Calculated properties

With ωB97M-V/SMD//B3LYP-D4, we obtain for the aqueous cleavage of the Ge-H bond of Ge(GeH3)2(OH)-H (a cluster model of germanium) by HF2⁻ (3 further explicit waters, etchant at 1 mol/L, associative path) (remark: this method missed its lab check) an electronic energy of the reactant complex relative to the separated reactants of -40.7 kJ/mol, an electronic energy of the intermediate relative to the separated reactants (adduct) of -20.7 kJ/mol, an electronic energy of the second transition state relative to the separated reactants (Ge-H breaks and H transfer) of 57.6 kJ/mol and an electronic energy of the product complex relative to the separated reactants of -38.5 kJ/mol. With ωB97M-V/SMD//B3LYP-D4, we obtain for the reaction of Si(NH2)2F-NHSiH3 (SiN cluster model) with liquid water to break the Si-N bond (4 additional explicit water molecules, pure water, associative mechanism) (remark: this method missed its lab check) an electronic energy of the reactant complex relative to the separated reactants of -39.8 kJ/mol, an electronic energy of the first transition state relative to the separated reactants (Si-O forms) of -16.6 kJ/mol, an electronic energy of the first intermediate relative to the separated reactants (adduct) of -40.2 kJ/mol, an electronic energy of the second transition state relative to the separated reactants (H transfer) of -6.4 kJ/mol, an electronic energy of the second intermediate relative to the separated reactants (adduct) of -10.0 kJ/mol and an electronic energy of the third transition state relative to the separated reactants (2 H transfers) of -7.2 kJ/mol. With ωB97M-V/SMD//B3LYP-D4, we obtain for the acid hydrolysis of the B–F bond in [B(OH)3–F]⁻ by H3O⁺ in aqueous solution (3 extra explicit H2O, [etchant] = 1 M, dissociative mechanism) (remark: this method missed its lab check) an electronic energy of the reactant complex relative to the separated reactants of -79.8 kJ/mol, an electronic energy of the first transition state relative to the separated reactants (B-F breaks and H transfer) of -37.9 kJ/mol, an electronic energy of the intermediate relative to the separated reactants (with the bond broken and nothing in its place) of -72.5 kJ/mol, an electronic energy of the second transition state relative to the separated reactants (B-O forms and H transfer) of -35.3 kJ/mol and an electronic energy of the product complex relative to the separated reactants of -48.2 kJ/mol. With ωB97M-V/SMD//B3LYP-D4, we obtain for the aqueous Si–H cleavage reaction between HCl and Si(OSiH3)3-H (a molecular model of the native oxide layer on Si) (explicit solvation by 3 extra waters, 1 molar etchant in preassociated form, direct channel, not via an adduct) (remark: this method missed its lab check) an electronic energy of the reactant complex relative to the separated reactants of -33.6 kJ/mol, an electronic energy of the transition state relative to the separated reactants (Si-Cl forms, Si-H breaks and 2 H transfers) of 76.6 kJ/mol and an electronic energy of the product complex relative to the separated reactants of -50.1 kJ/mol.